Calculated properties

| Crystal | Case | Method | Remark | ¹⁷O Fermi contact term [MHz] | Anisotropic ¹⁷O hyperfine coupling constant b (A∥ = a + 2b) [MHz] |
|---|---|---|---|---|---|
| m-HfO2 | defect pair of a nitrogen-on-oxygen substitution and a niobium-on-hafnium substitution, charge -1, spin 1/2, on the O site with 4 Hf at a mean 2.20 Å, about C1 symmetry, nucleus: O with 2 Hf at 2.03 to 2.12 Å and 1 Nb at 2.10 Å, 2.1 Å from the atom with the most spin | r2SCAN on HSE06 geometries | in a test radical the isotropic part was over 25% off the all-electron value | 0.35 | -2.54 |